crystal & symmetry & case & method & result \\
\hline
MnOF & Pm & - & r²SCAN+U & average volume per atom 11.2 Å³/atom \\
Sr$_{2}$V$_{3}$O$_{8}$ & C2/m & - & r²SCAN+U & m$_{h}$* (∥ b) 3.7 m_0; hole effective mass m$_{h}$* at 32° from [001] 14 m_0; m$_{h}$ at 32° to the (100) plane normal 30 m_0 \\
Sr$_{3}$Pt$_{7}$Ga$_{2}$ & R$\bar{3}$m & - & r2SCAN meta-GGA & unscreened free-electron (Drude) plasma energy 3.31 eV; unscreened plasma energy (minimum over polarisation directions) 2.81 eV; energy of the lowest plasmon mode 12.02 eV; negative of the ratio of the real to the imaginary part of the permittivity at 633 nm 0.23; solar absorptivity of the opaque material 38 %; daylight transmittance of a 10 nm film 24 % \\
Gd$_{5}$AgS$_{8}$ & I$\bar{4}$ & - & r2SCAN meta-GGA & electric field gradient V$_{zz}$ at Ag 6.40 ×10²¹ V/m²; EFG asymmetry (Ag) 0.00 \\
Mg$_{2}$ZrPt$_{3}$ & P4/mmm & - & r2SCAN meta-GGA & average volume per atom 16.4 Å³/atom \\
HgS & Fddd & - & r²SCAN+rVV10 & Hg 5d orbital occupancy per atom 9.9; DOS-weighted average of E − E$_{VBM}$ over occupied Hg 5d states -6.83 eV; S 3p orbital occupancy per atom 5.0; DOS-weighted average of E − E$_{VBM}$ over occupied S 3p states -2.72 eV \\
Ni$_{5}$SbP & P4/mmm & 121Sb Mössbauer spectroscopy & r2SCAN meta-GGA & antimony isomer shift referenced to InSb 3.49 mm/s; nuclear quadrupole coupling constant of antimony -0.31 mm/s; electric field gradient V$_{zz}$ at Sb 0.71 ×10²¹ V/m²; EFG asymmetry (Sb) 0.00 \\
CrF$_{5}$ & P2$_{1}$ & - & r²SCAN+U+rVV10 & m$_{e}$* 23.00 m_0 \\
Pr$_{6}$Si$_{4}$S$_{17}$ & P$\bar{1}$ & - & r2SCAN meta-GGA & conduction-band effective mass at 13° from the normal to the (001) plane 3.0 m_0; electron effective mass m$_{e}$* at 17° to [1$\bar{1}$0] 4.8 m_0; electron effective mass m$_{e}$* at 11° to [110] 10 m_0 \\
ScHf$_{3}$Zr$_{4}$N$_{8}$ & R$\bar{3}$m & - & r2SCAN meta-GGA & daylight transmittance of a 10 nm film 68 %; width of the hyperbolic frequency range 0.00 eV; mean ε2 over 800–2500 nm (interband only, no Drude term) 22 \\
GdThAu$_{2}$ & Pmn2$_{1}$ & - & r2SCAN meta-GGA & Th 5f orbital occupancy per atom 0.5; centre of gravity of the occupied Th 5f states with respect to the Fermi energy -2.17 eV; Au 5d orbital occupancy per atom 9.5; centre of gravity of the occupied Au 5d states with respect to the Fermi energy -5.32 eV \\
Mn$_{3}$Pd$_{2}$Au$_{6}$ & C2/m & - & r2SCAN meta-GGA & average partial charge on manganese by Bader partitioning 1.06 e; average partial charge on palladium by Bader partitioning -0.12 e; average partial charge on gold by Bader partitioning -0.49 e \\
CsMoF$_{7}$ & Pa$\bar{3}$ & - & r2SCAN meta-GGA & shear modulus 6.8 GPa; Young's modulus E 17.8 GPa; Poisson's ratio 0.31; density ρ 4.03 g/cc; bulk modulus of elasticity 15.9 GPa; universal elastic anisotropy index 0.96 \\
CsRhTeO$_{6}$ & P312 & - & r2SCAN meta-GGA & average volume per atom 17.7 Å³/atom \\
Ca$_{6}$BiO$_{8}$ & Fm$\bar{3}$m & - & r2SCAN meta-GGA & mean combined spin moment of each Bi atom and the polarization it induces 0.18 μB \\
SrZn$_{2}$N$_{2}$ & C2/m & - & r2SCAN meta-GGA & K/μ 1.83; longitudinal acoustic velocity 5.81 km s⁻¹; transverse elastic wave velocity v$_{t}$ 3.27 km s⁻¹; v$_{m}$ 3.64 km s⁻¹; T$_{D}$ 454 K; minimum lattice contribution to the thermal conductivity 1.2 W/m·K \\